Calculated properties

| Compound | Space group | Case | Theory | Remark | Substitutional energy [eV] |
|---|---|---|---|---|---|
| YNi5 | P6/mmm | Hf(Y), site fraction 1/6 | DFT-LDA | doubtful: it includes the strain energy of another functional's geometry | 0.06 |
| BiSb3Se6 | Cm | Mg(Sb) (site 1 of 3), site fraction 1/9 | rev-vdW-DF2 | - | -1.59 |
| SiSn | Ama2 | As(Si) (3-fold site), site fraction 1/16 | GGA-PBEsol | - | -0.43 |
| In4AlAsSb4 | Cm | Cd substituting for In (site 1 of 4), 1 in 12 | GGA-PBEsol | - | 0.47 |
| Hf2GeSiO8 | I-4 | Ta substituting for Hf (site 1 of 2), 1 in 4 | GGA-PBE | doubtful | 3.63 |
| NbW2CN2 | P-6m2 | Bi(W), at a (0001) biaxial strain of -2.4% (ordered structure's axes), site fraction 1/8 | PET-MAD-S 1.6 (machine-learned potential) | - | 6.97 |
| Pt2CuAl2 | P3m1 | Li(Pt) (next to 5 Al, 3 Cu and 3 Pt), site fraction 1/12 | GGA-PBEsol | doubtful | 1.11 |
| hieratite (K2SiF6) | - | Rb substituting for K, 1 in 8 | DFT-LDA | - | 0.05 |